1. hydroxylated hexagonal La2O3(0001), with 10.0 OH per nm², surface O atom (bonded to 2 La, and to Ta of the adsorbate; 0.1 Å above the adsorbate-free surface's top heavy atom) beside the adsorbed product of the step O-H* + Ta(NMe2)5 → O-Ta(NMe2)4* + HNMe2, coverage 0.83 per nm²: r2SCAN on r2SCAN+rVV10 geometries (remark: one of several forms of this termination; the surface is metastable, as it has a lower form; the product may have lower forms) ground-state Bader charge of O -1.23 e
2. α-quartz SiO2, pair made of an interstitial Na atom and substitutional Mg on the Si site, charge state -1: r2SCAN QTAIM charge of a single O atom 3.0 Å away from the defect centre -1.64 e, QTAIM charge of a single Si atom 3.0 Å away from the defect centre 3.24 e, QTAIM charge of a single O atom 3.1 Å away from the defect centre -1.60 e, QTAIM charge of a single O atom 3.5 Å away from the defect centre -1.64 e, QTAIM charge of a single O atom 3.7 Å away from the defect centre -1.64 e, QTAIM charge of a single Si atom 3.7 Å away from the defect centre 3.25 e
3. sinoite (Si2N2O), substitutional Cu on the Si site, charge -3, atom: O with 1 Si at 1.55 Å and 1 Cu at 2.03 Å, 2.0 Å from the defect: r2SCAN ground-state Bader charge of O -1.54 e, Δq_Bader(O) relative to the pristine bulk 0.11 e
4. monoclinic ZrO2 (P21/c), Ti on Zr's site next to interstitial O, charge -2: r2SCAN QTAIM charge of a single O atom 1.4 Å away from the defect centre -1.23 e, QTAIM charge of a single O atom 1.7 Å away from the defect centre -1.27 e, QTAIM charge of a single O atom 2.0 Å away from the defect centre -1.32 e, QTAIM charge of a single Zr atom 2.1 Å away from the defect centre 2.64 e, QTAIM charge of a single O atom 2.1 Å away from the defect centre -1.24 e, QTAIM charge of a single Zr atom 2.3 Å away from the defect centre 2.63 e